Calculated properties

F6FeNiZn (space group P42nm, tetragonal) by r2SCAN+U -> pressure derivative of the band gap 18.4 meV/GPa, calculated volumetric deformation potential of the energy gap -2.16 eV, calculated direct-gap volume deformation potential aV -2.17 eV, volume scaling exponent of the magnetic moment 0.04, bulk modulus B 118 GPa
Br5Tl2V (space group Cmcm, orthorhombic) by HSE -> calculated band-gap energy 2.21 eV
Au2CsF7 (space group C2/c, monoclinic) by r2SCAN shifted to the HSE06 gap -> refractive index at 589 nm approximately along c* 1.53, refractive index along the b axis at 589 nm 1.69, n(589 nm) at 8° from the a axis 1.73
AmCsCuS3 (space group Cmcm, orthorhombic) by HSE -> calculated Eg (one spin channel) 3.89 eV